Simulation summary

PET-OMAD-S (machine-learned potential) run on C₄Ge₄Si₅Zr₃ (Pm, no. 6) finished: volume = 14.8 Å³ per atom